{"formula": "antiparallel bilayer of H-WTe2 on SnS2 in AbC AcA stacking", "case": "stacking order: bottom → top, anions: uppercase, in-plane lattices: strained to match", "xc": "optB86b-vdW", "remark": "not checked against measurements; rough, as the gap is nearly or fully closed", "VBM relative to the vacuum level above [eV]": -4.965, "conduction-band minimum (CBM) measured from the upper-surface vacuum level [eV]": -4.874}